Formula  Space group  Functional  Result
La₂PtGe₂ (lanthanum platinum germanide)  #105  DFT-PBEsol  net moment 0.00 μB/atom
ScCoNi₃As₄ (scandium cobalt nickel arsenide)  #160  r²SCAN+rVV10  largest atomic moment 2.01 μB; size of the spin polarisation at Fermi level 13 %